First-principles data

Q: What does HSE06 give for Au3LiCs2F12 [R-3, rhombohedral]?
A: The calculated band gap is 4.60 eV.